DFT results

We ran rigid-ion Morse (force field) on tetragonal Ba₃Sn₂O₇ [No. 139] and found that its Hill-averaged shear modulus GH is 58.53 GPa, its Young's modulus (Voigt–Reuss–Hill average) is 150.6 GPa, its elastic stiffness c11 is 216.0 GPa, its elastic stiffness c12 is 73.08 GPa, its elastic stiffness c13 is 68.53 GPa and its elastic stiffness c33 is 204.6 GPa.